Ta<sub>2</sub>CoAl<sub>3</sub> (R-3m), (10-11) surface, top layer Ta, then Al | r²SCAN | work function 4.19 eV
LaRhSn<sub>2</sub> (Cmcm), (001) surface, top layer a half layer of LaSn<sub>2</sub>, then Sn | r²SCAN | tensile surface stress averaged over directions 1.4 N/m